| crystal | symmetry | case | method | remark | result | observed |
|---|---|---|---|---|---|---|
| InI | Pm-3m | - | HSEsol | - | formation energy -0.43 eV/atom | InI (Cmcm): formation enthalpy -116.4 kJ/mol (298 K) |
| SrCe4O9 | #82 | - | HSE | - | calculated least direct gap 3.62 eV | - |
| chalcopyrite copper gallium telluride | - | temperature: 300, doping: 20 | a constant relaxation time in r2SCAN with spin-orbit coupling | - | Seebeck coefficient with 10²⁰ electrons per cm³ at 300 K from the bands alone -95 μV/K; Seebeck coefficient with 10²⁰ holes per cm³ at 300 K from the bands alone 89 μV/K | - |
| LiV2O4 | Cm | - | r²SCAN | - | magnetisation 0.00 T | - |
| LuIr2B2 | #180 | - | r²SCAN | - | formation energy -0.78 eV/atom | - |
| Rb3BiF6 | #163 | - | r²SCAN | - | magnetic moment 0.00 μB/atom | - |
| Zn2Ni3F15 | #1 | - | r2SCAN+U | the magnetic order is undecided | magnetic moment 0.05 μB/atom | - |
| PtSiS | Pbca | - | r²SCAN | - | formation energy -0.82 eV/atom | - |
| MoCoB3 | #63 | - | r²SCAN | - | density 7.49 g/cm³; energy above competing phases 71 meV/atom; cohesive energy 6.10 eV/atom; states at Fermi level 0.33 per eV per atom | - |
| EuOs3Si3 | #139 | - | r²SCAN | - | density 12.06 g/cm³; energy above competing phases 24 meV/atom; cohesive energy 6.33 eV/atom; states at Fermi level 0.63 per eV per atom | - |
| Mn5Ni6P6 | #139 | - | PET-OMat, harmonic (on a structure that the potential relaxed and DFT didn't) | - | lowest optical phonon at Γ (negative if imaginary) by a learned potential 19 cm⁻¹; highest phonon at Γ without the LO shift by a learned potential 512 cm⁻¹; lowest phonon among the waves that double the cell (negative if imaginary) by a learned potential -21 cm⁻¹; most imaginary phonon (negative, or 0 if there is none) by a learned potential -21 cm⁻¹; top of the phonon spectrum by a learned potential 514 cm⁻¹ | - |
| Na3GdCl6 | #148 | - | r2SCAN+rVV10 | the magnetic order is undecided | magnetic moment 0.70 μB/atom | - |